First-principles data

Q: What does r²SCAN+rVV10 give for the etch step (*GeH)(*Si)2Si(OH) + HF(g) → (*GeH)(*Si)SiF(OH) + *SiH (HF breaking the Si-Si back bond) on Si0.5Ge0.5(100), with OH on each dimer's Si and H on its Ge, on alternate sides of the row (at a site where one Si atom starts bonded to O at 1.66, Si at 2.35, Si at 2.37, Ge at 2.47 Å, 1.22 nm² cell) (remark: one random arrangement of the alloy)?
A: The zero-point correction to the activation barrier (from the adsorbed state) is -0.15 eV, the zero-point correction to the transition-state energy (relative to the separated reactants) is -0.06 eV, the zero-point correction to the adsorption energy before reaction is 0.09 eV and the zero-point correction to the reaction energy (from the separated reactants to the product) is 0.03 eV.